First-principles data

DD-RSH-CAM run on diamond cubic Si (space group Fd-3m), Zn on a lattice site (remark: this charge state isn't settled) finished: nearest-neighbor Zn-Si distance (charge state +1) = 2.37 Å, displacement of Zn from the lattice site in charge state +1 = 0.09 Å